| crystal | system | functional | remark | energy of adsorption of the unreacted species (exothermic taken as negative) [eV] |
|---|---|---|---|---|
| hydroxylated α-cristobalite SiO2(101) (single silanols, 4.9 OH/nm²) | reaction O-SiH2I* + H2O2 → O-SiHI(OH)* + H2O (oxidant's insertion; following O-H* + SiH2I2 → O-SiH2I* + HI; the grafted Si is bonded to one O of the surface), simulation box cross-sectional area: 1.63 nm2 | HSE06-D3(BJ)//r2SCAN+rVV10 with a CCSD(T) cluster correction | not checked against measurements | -0.68 |